Simulation summary

RPA@r2SCAN run on AuPbBi in F4̄3m, No. 216 finished: formation energy from the elements = 0.00 eV per atom
DFT-HSE06 run on ZrV2Al2 in P4/mbm finished: near-Fermi-level density of states (DOS, window half-width ≈ 0.2 eV) = 0.635 states/eV per atom